compound & symmetry & case & method & a-axis length [Å] & unit-cell parameter c [Å] & avg. dopant–NN distance (10 neighbors) [Å] & relative change in mean atomic volume [%] \\
\hline
hexagonal WSi$_2$ & P6$_2$22, hexagonal & gold dopant on a tungsten site, on 1 of 9 sublattice sites & r²SCAN & 4.622 & 6.620 & 2.686 & 2.535 \\